DFT results

With LAK on r²SCAN geometries, we obtain for β-phase Ga<sub>2</sub>O<sub>3</sub> (C2/m) at a doping level of 1.6×10²¹ cm⁻³ (As substituting for 4.17% of the Ga atoms) (uncharged dopants in a regular array, each next to 6 oxygen atoms, r2SCAN lattice as before doping, mirror-only site symmetry, SOC ignored) (remark: not checked against measurements; another form is close in energy, and other methods may prefer it) a theoretical average energy of the dopant-induced band in the gap above E<sub>v</sub> of 1.83 eV, a theoretical E<sub>min</sub> − E<sub>VBM</sub> for the impurity band in the gap of 1.54 eV, a theoretical high-energy edge of the impurity band in the forbidden gap, measured from the top of the valence band of 1.93 eV, a proportion of in-gap impurity band states occupied by electrons of 100 %, a projection of the in-gap impurity band onto the As atom of 29 % and a fraction of the in-gap impurity band localized on the nearest neighbors of As of 57 %.